DFT results

compound, symmetry, method, mean atomic volume [Å³/atom]
NaCuAl2Te4, C2/m, r2SCAN+rVV10, 30